## surface reaction Ta(CH3OH)(CH3O)3(NH2)* → Ta(CH3O)3(NH2)* + CH3OH* on the N termination of ε-phase TaN(10-11)
harmonic transition-state theory on rev-vdW-DF2 results
remark: this method missed its lab check on barriers
log10 of the forward rate constant in s⁻¹ (200 °C): 9.1
log10 of the forward rate constant in s⁻¹ (300 °C): 9.9
log10 of the forward rate constant in s⁻¹ (400 °C): 10.5
log10 of the backward rate constant in s⁻¹ (300 °C, per site at unit coverages): 0.9

## diamond cubic Si [Fd-3m], In on Si's site next to interstitial Cr, charge 0, spin 5/2, about C3v symmetry, nucleus: Cr with 9 Si at 2.50 to 2.81 Å and 1 In at 2.64 Å, part of the defect and with the most spin
PBEsol on HSE06 geometries results
remark: not checked against measurements
quadrupole coupling eQVzz/h of ⁵³Cr: 1.39 MHz

## MFM capacitor at 0 V (ferroelectric: Pca21 Hf0.5Zr0.5O2 (111), both electrodes: Pt (111)), 6 cation planes thick, ordered alloy, fcc Pt strained to fit the film, abrupt single-domain model, polarization counted from cubic fluorite, with 1 O removed for each outermost cation at its top interface, polarized away from the top interface
TASK on r2SCAN+rVV10 geometries results
remark: not checked against measurements; an electrode reconstructed in the reference capacitor
shift of the top interface's electron barrier from the stoichiometric interface's: -0.96 eV

## the reaction CNH* → NH* + C* on Pt(111)
RPBE//rev-vdW-DF2 results
remark: not checked against measurements
reaction energy (each species adsorbed separately): 0.45 eV

## reaction Mo(N(CH3)2)2N* → Mo(N(CH3)2)2* + N* on Mo/N-terminated β-Mo2N(001)
RPBE//rev-vdW-DF2 results
remark: this method puts whole depositions too far uphill
reaction energy (each species adsorbed separately): 0.35 eV

## cubic Y2O3 [Ia-3], Ca on Y's site next to a vacancy of O, charge 0, spin 1/2, on the Y site with 6 O at a mean 2.28 Å, about C1 symmetry, nucleus: O with 4 Y at 2.22 to 2.36 Å, 2.22 Å from the atom with the most spin
HSE06 results
net p spin on the atom (in its PAW sphere): 0.013 electrons

## monoclinic hafnia [P2_1/c, No. 14], F_O-Y_Hf associate, ground-state structure at each charge state q
HSEsol results
remark: not checked against measurements
lowest principal value of the elastic dipole (positive if it expands the crystal) (charge 0): 5.3 eV
middle principal value of the elastic dipole (positive if it expands the crystal) (charge 0): 8.5 eV
highest principal value of the elastic dipole (positive if it expands the crystal) (charge 0): 12.3 eV

## unpassivated clean InP(110) surface, neutral As atom on P's site, A = 1.47 nm² per surface cell
HSE06-D3(BJ)//r2SCAN+rVV10 results
remark: r2SCAN+rVV10 missed its lab check
segregation energy from the sixth atomic layer to the top atomic layer (negative if favourable): -0.21 eV
segregation energy from the sixth atomic layer to the second atomic layer (negative if favourable): 0.00 eV
segregation energy from the sixth atomic layer to the third atomic layer (negative if favourable): -0.03 eV
segregation energy from the sixth atomic layer to the fourth atomic layer (negative if favourable): 0.00 eV